Calculated properties

BaSrCu2Zn2 (P-3m1)
functional: PET-OMAD-S (machine-learned potential)
G_VRH: 15.78 GPa
Hill Young's modulus E_H: 42.06 GPa
C11: 74.43 GPa
C12: 33.94 GPa
C13: 31.17 GPa
C33: 46.79 GPa

Ti-Au-Zn compound TiAuZn (No. 194)
functional: MACE-MPA-0 (machine-learned potential)
G_VRH: 34.74 GPa
Hill Young's modulus E_H: 95.56 GPa
Poisson's ratio from the Hill-averaged bulk and shear moduli: 0.375
polycrystalline P-wave velocity: 4.089 km s⁻¹
transverse sound velocity v_t of the polycrystalline aggregate: 1.827 km s⁻¹
θ_D from the mean sound velocity: 241.1 K

molybdenum vanadium carbide MoV3C4 (No. 25)
functional: PET-OMat-S (machine-learned potential)
G_VRH: 45.23 GPa
Hill Young's modulus E_H: 126.4 GPa
Poisson's ratio from the Hill-averaged bulk and shear moduli: 0.397
polycrystalline P-wave velocity: 7.144 km s⁻¹
transverse sound velocity v_t of the polycrystalline aggregate: 2.948 km s⁻¹
θ_D from the mean sound velocity: 435.8 K

Ru5GeSi4 (No. 123)
functional: GGA-PBEsol
G_VRH: 114.3 GPa
Hill Young's modulus E_H: 300.5 GPa
C11: 516.1 GPa
C12: 148.8 GPa
C13: 150.7 GPa
C33: 501.4 GPa

In-Ga-Bi compound InGa2Bi3 (No. 119)
functional: PET-OMAD-S (machine-learned potential)
G_VRH: 15.18 GPa
Hill Young's modulus E_H: 40.15 GPa
C11: 61.18 GPa
C12: 20.05 GPa
C13: 31.69 GPa
C33: 50.55 GPa

cadmium mercury zinc telluride Cd3HgZn2Te6 (No. 156)
functional: Stillinger-Weber (force field)
G_VRH: 19.16 GPa
Hill Young's modulus E_H: 50.57 GPa
C11: 78.41 GPa
C12: 35.10 GPa
C13: 30.30 GPa
C33: 72.37 GPa

sodium silver bromide Na2Ag3Br5 (No. 12)
functional: GGA-PBEsol
G_VRH: 11.30 GPa
Hill Young's modulus E_H: 30.74 GPa
Poisson's ratio from the Hill-averaged bulk and shear moduli: 0.360
polycrystalline P-wave velocity: 3.117 km s⁻¹
transverse sound velocity v_t of the polycrystalline aggregate: 1.456 km s⁻¹

Sn7Ge6Si3 (No. 6)
functional: SevenNet-l3i5 (machine-learned potential)
G_VRH: 18.95 GPa
Hill Young's modulus E_H: 51.03 GPa
Poisson's ratio from the Hill-averaged bulk and shear moduli: 0.346
Vickers hardness (empirical model): 2.862 GPa
polycrystalline P-wave velocity: 3.985 km s⁻¹
transverse sound velocity v_t of the polycrystalline aggregate: 1.932 km s⁻¹

lead cadmium tin selenide PbCdSn2Se4 (No. 10)
functional: BEEF-vdW
G_VRH: 22.37 GPa
Hill Young's modulus E_H: 57.80 GPa
Poisson's ratio from the Hill-averaged bulk and shear moduli: 0.292
polycrystalline P-wave velocity: 3.447 km s⁻¹
transverse sound velocity v_t of the polycrystalline aggregate: 1.868 km s⁻¹
θ_D from the mean sound velocity: 203.7 K

Ga5AlP2As4 (R3)
functional: SevenNet-0 (machine-learned potential)
G_VRH: 30.30 GPa
Hill Young's modulus E_H: 78.96 GPa
C11: 107.7 GPa
C12: 48.51 GPa
C13: 41.86 GPa
C33: 121.8 GPa

Ge5Se4Te (No. 71)
functional: GGA-PBEsol
remark: doubtful: the cell is unstable against strain in DFT
G_VRH: 38.30 GPa
Hill Young's modulus E_H: 95.95 GPa
Poisson's ratio from the Hill-averaged bulk and shear moduli: 0.253
polycrystalline P-wave velocity: 4.388 km s⁻¹
transverse sound velocity v_t of the polycrystalline aggregate: 2.524 km s⁻¹
θ_D from the mean sound velocity: 296.6 K

Ga2Al2As3Bi (Fmm2)
functional: GGA-PBEsol
G_VRH: 35.15 GPa
Hill Young's modulus E_H: 88.66 GPa
Poisson's ratio from the Hill-averaged bulk and shear moduli: 0.261
polycrystalline P-wave velocity: 4.546 km s⁻¹
transverse sound velocity v_t of the polycrystalline aggregate: 2.585 km s⁻¹

magnesium tungsten selenide MgWSe4 (No. 13)
functional: PET-OMAD-S (machine-learned potential)
G_VRH: 18.06 GPa
Hill Young's modulus E_H: 48.81 GPa
Poisson's ratio from the Hill-averaged bulk and shear moduli: 0.351
polycrystalline P-wave velocity: 3.544 km s⁻¹
transverse sound velocity v_t of the polycrystalline aggregate: 1.696 km s⁻¹
θ_D from the mean sound velocity: 199.4 K

Cs2FrI2Br (No. 8)
functional: GGA-PBEsol
G_VRH: 4.67 GPa
Hill Young's modulus E_H: 12.17 GPa
Poisson's ratio from the Hill-averaged bulk and shear moduli: 0.303
polycrystalline P-wave velocity: 1.971 km s⁻¹
transverse sound velocity v_t of the polycrystalline aggregate: 1.047 km s⁻¹

Mg2SiGeAs4 (No. 82)
functional: PET-OMAD-S (machine-learned potential)
G_VRH: 24.91 GPa
Hill Young's modulus E_H: 65.25 GPa
highest Gamma-point phonon wavenumber of the calculated cell: 377.8 cm^-1
ΔE_mix vs. I-42d MgSiAs2 and I-42d MgGeAs2: -0.321 meV/atom
Poisson's ratio from the Hill-averaged bulk and shear moduli: 0.310
polycrystalline P-wave velocity: 4.824 km s⁻¹

barium magnesium arsenide BaMg2As2 (No. 12)
functional: GGA-PBEsol
G_VRH: 34.95 GPa
Hill Young's modulus E_H: 84.72 GPa
Poisson's ratio from the Hill-averaged bulk and shear moduli: 0.212
polycrystalline P-wave velocity: 4.760 km s⁻¹
transverse sound velocity v_t of the polycrystalline aggregate: 2.877 km s⁻¹
θ_D from the mean sound velocity: 317.9 K

Al6GaAs5Sb2 (No. 160)
functional: GGA-PBEsol
G_VRH: 35.70 GPa
Hill Young's modulus E_H: 90.45 GPa
C11: 117.8 GPa
C12: 40.07 GPa
C13: 34.23 GPa

gallium niobate (No. 216)
functional: MACE-MPA-0 (machine-learned potential)
G_VRH: 16.20 GPa
Hill Young's modulus E_H: 45.44 GPa
C11: 90.50 GPa
C12: 71.01 GPa
C44: 22.79 GPa
Poisson's ratio from the Hill-averaged bulk and shear moduli: 0.402

Zn2Cd2S3Se (No. 160)
functional: PET-OMat-S+D3(BJ) (machine-learned potential)
G_VRH: 21.58 GPa
Hill Young's modulus E_H: 58.04 GPa
C11: 95.13 GPa
C12: 45.24 GPa
C13: 42.23 GPa
C33: 112.4 GPa

Ba2IrO3 (Immm)
functional: SevenNet-0 (machine-learned potential)
G_VRH: 32.57 GPa
Hill Young's modulus E_H: 84.71 GPa
Poisson's ratio from the Hill-averaged bulk and shear moduli: 0.301
polycrystalline P-wave velocity: 3.821 km s⁻¹
transverse sound velocity v_t of the polycrystalline aggregate: 2.040 km s⁻¹
θ_D from the mean sound velocity: 257.9 K

Ru-Au-Zn compound RuAuZn2 (No. 123)
functional: MACE-MPA-0 (machine-learned potential)
G_VRH: 57.91 GPa
Hill Young's modulus E_H: 153.0 GPa
C11: 214.9 GPa
C12: 109.5 GPa
C13: 123.2 GPa
C33: 154.8 GPa

lithium sodium indium iodide Li2NaInI4 (No. 10)
functional: PET-MAD-S 1.6 (machine-learned potential)
G_VRH: 9.33 GPa
Hill Young's modulus E_H: 23.91 GPa
Poisson's ratio from the Hill-averaged bulk and shear moduli: 0.281
polycrystalline P-wave velocity: 2.678 km s⁻¹
transverse sound velocity v_t of the polycrystalline aggregate: 1.478 km s⁻¹
θ_D from the mean sound velocity: 154.4 K

CsRbScInO4 (P2/m)
functional: SevenNet-0 (machine-learned potential)
G_VRH: 40.68 GPa
Hill Young's modulus E_H: 105.6 GPa
Poisson's ratio from the Hill-averaged bulk and shear moduli: 0.298
polycrystalline P-wave velocity: 5.044 km s⁻¹
transverse sound velocity v_t of the polycrystalline aggregate: 2.705 km s⁻¹
θ_D from the mean sound velocity: 353.2 K

rubidium gold bromide Rb2AuBr (No. 63)
functional: PET-MAD-S 1.6 (machine-learned potential)
G_VRH: 7.55 GPa
Hill Young's modulus E_H: 18.98 GPa
Poisson's ratio from the Hill-averaged bulk and shear moduli: 0.257
polycrystalline P-wave velocity: 2.209 km s⁻¹
transverse sound velocity v_t of the polycrystalline aggregate: 1.263 km s⁻¹
θ_D from the mean sound velocity: 122.9 K